1. ordered Cd₀.₇₅Zn₀.₂₅Te₀.₅Se₀.₅ (space group Cm), P1-ordered, unlike-pair fraction 50%: mBEEF (remark: doubtful: it includes the strain energy of another functional's geometry) E − E(C2 ordering) 1.261 meV/atom
2. ordered AgAlS₀.₅Te₁.₅ (space group Pc), P1-ordered, unlike-pair fraction 42%: PBEsol+D3(BJ) (remark: doubtful: it includes the strain energy of another functional's geometry) E − E(C2 ordering) 9.468 meV/atom
3. Cu2 O6 Pb1 Sr3 (space group P1), atomic ordering with Cm symmetry: PBEsol E − E(C2 ordering) 5.421 meV/atom
4. Be2Si2P3As (space group Pm), P1 order with 50% unlike pairs: MN15 (remark: doubtful: it includes the strain energy of another functional's geometry) E − E(C2 ordering) 84.64 meV/atom
5. Al1 Cl6 Co1 (space group C2/c): SCAN+rVV10 (remark: doubtful: it includes the strain energy of another functional's geometry) E − E(C2 ordering) 2.146 meV/atom
6. B5P2AsSb2 (space group P1), P1 order with 67% unlike pairs: AM05 (remark: doubtful: it includes the strain energy of another functional's geometry) E − E(C2 ordering) 0.757 meV/atom